Computed values

thermal atomic layer deposition of RhSi from [RhCl(CO)$_{2}$]2 and then SiH$_{2}$I$_{2}$ on the silicon-terminated RhSi(011) surface (MnP structure, b < a < c), doses: 10 Pa for 2 s then 100 Pa for 10 s, with 5 s purges by a mean-field microkinetic model on optB88-vdW//rev-vdW-DF2 (worse than guessing on published processes) (remark: this model missed its lab check; growth from the precursor alone may be false; the model has no sink for the precursor's carbon, so any that stays limits growth; saturation is unsure, as dense layers rebuild the surface; self-limited growth; the amount may depend on the film's assumed reach) → net growth per cycle (GPC) of Rh at 300 °C 7.1 atoms/nm², net growth per cycle (GPC) of Si at 300 °C 7.0 atoms/nm²
Rh thermal ALD on Rh(111) with RhCl3 as the precursor and HCOOH as the co-reactant, doses: 10 Pa for 2 s then 100 Pa for 10 s, with 5 s purges by a mean-field microkinetic model on RPBE//rev-vdW-DF2 (worse than guessing on published processes) (remark: this model missed its lab check; no growth of Rh; that may be false, as this functional puts deposition too far uphill) → net growth per cycle (GPC) of Rh at 100 °C 0.0095 atoms/nm²